Simulation summary

r2SCAN+rVV10 gives AgCdGaTe3 in Cc a formation energy of -0.36 eV atom⁻¹.